First-principles data

Crystal & Space group & Functional & Colour parameter L* & CIE 1976 a* coordinate & Color parameter b* & C* \\
\hline
Ca$_{2}$MgIr$_{2}$Al & Ibam, no. 72 & r²SCAN & 80 & 1 & 3 & 4 \\